Simulation summary

* Ba2 N6 Ta1 V1 (Amm2): LAK (remark: doubtful: it includes the strain energy of another functional's geometry) heat of formation -0.98 eV per atom
* Mo1 Ru2 Si3 Zr3 (Amm2): HSE06 hybrid DFT heat of formation -1.02 eV per atom
* Al3 Ga1 Sc2 (R-3m): PET-MAD-S 1.6 (machine-learned potential) heat of formation -0.56 eV per atom
* Al2 Ga2 N5 Sc1 (R3m): HSE06 hybrid DFT heat of formation -1.10 eV per atom
* Au2 Se3 Ti1 (Imm2): optB88-vdW heat of formation -0.38 eV per atom
* RbLi5Bi2 (P3m1): DFT (PBEsol) heat of formation -0.49 eV per atom
* Ge1 Mo5 Si4 (P4/mmm): TM (remark: doubtful: it includes the strain energy of another functional's geometry) heat of formation -0.20 eV per atom
* ZrZnCoAl (F-43m): HSE06 hybrid DFT heat of formation -0.25 eV per atom